Calculated properties

ZrSn2O4 (P4/nmm) by r2SCAN+rVV10 → theoretical bandgap energy 0.6 eV
Nb2VS4 (Pmma) by r2SCAN+rVV10 → mean atomic volume 18 A^3/atom